{"formula": "cubic scandium oxide", "sg": "Ia-3", "case": "N(O)-Va(Sc) complex, charge +2, on the Sc site with 6 O at 2.08 to 2.16 Å", "xc": "DFT-r2SCAN", "atoms-in-molecules (AIM) charge of one scandium atom 3.7 Å from the defect's center [e]": 2.08, "atoms-in-molecules (AIM) charge of one oxygen atom 3.8 Å from the defect's center [e]": -1.38, "atoms-in-molecules (AIM) charge of one scandium atom 4.4 Å from the defect's center [e]": 2.08, "average partial charge from Bader analysis of 2 oxygen atoms 5.0 Å away from the defect center [e]": -1.35, "atoms-in-molecules (AIM) charge of one oxygen atom 5.2 Å from the defect's center [e]": -1.36}